First-principles data

crystal; functional; remark; result
Ta(NH2)Cp adsorbed on N-terminated ε-TaN(10-11); RPBE//rev-vdW-DF2; the same calculation in rev-vdW-DF2 missed its lab check; formation energy w.r.t. Ta(s) + CH4(g) + NH3(g) + H2(g) 4.52 eV
Ru(cyclo[C(CH(CH2)(CH3))CHCHC(CH3)CHCH]) adsorbed on Ru(10-15); RPBE//rev-vdW-DF2; the same calculation in rev-vdW-DF2 missed its lab check; formation energy relative to Ru(s), CH4(g) and H2(g) 9.79 eV
Mo(CH2CCH2)Cp(CO)2 adsorbed on Mo(321); optB88-vdW//rev-vdW-DF2; the same calculation in rev-vdW-DF2 missed its lab check; formation energy w.r.t. Mo(s) + CH4(g) + H2O(g) + H2(g) 7.21 eV
SiC(CH3)(NCH3)2/Ir(111) adsorption system; optB88-vdW//rev-vdW-DF2; the same calculation in rev-vdW-DF2 missed its lab check; ΔE_f [CH4(g)/NH3(g)/SiH4(g)/H2(g) reference] 3.92 eV